Computed values

Within HSEsol, a (001) slab of strontium monofluorophosphate (SrPO3F) (#14) (3.4 Å thin film) is found to have a computed smallest direct gap of 6.351 eV.
Within LDA, a neutral copper-site vacancy (V_Cu) (16-fold site) in SnCu5 (#216) (24-site supercell, μ_Cu at the Cu-rich limit) (remark: doubtful: it includes the strain energy of another functional's geometry) is found to have a defect formation energy of 0.48 eV.
Within PBEsol, a neutral palladium-site vacancy (V_Pd) in In8AuPd6 (#148) (vs. pure elements, 30 atoms/cell) is found to have a defect formation energy of 1.36 eV.
A sheet of PdSe6I2 (P-1) (4 layers) was studied in r2SCAN+D3(BJ), where its ionization potential equals 5.67 eV.
Within SOGGA, the (10-10) surface of BaZrPd2Sb2 (P-3m1) (11.8 Å film) is found to have a work function of 4.10 eV.
The (110) surface of Mg3ZnAl (C2/m) (4.2 Å film) was studied in HSE06, where its work function equals 3.37 eV.
Within PBEsol, K2RbH2F(110) surface (#139) (8.4 Å thin film) is found to have a computed band gap of 2.90 eV.
An indium dopant on a tin site (In_Sn) (site 6 of 6) in Sn6CGe5 (#1) (1/12 substitution) was studied in r2SCAN, where its density of states within about 0.4 eV of the Fermi level equals 0.156 states/eV per atom.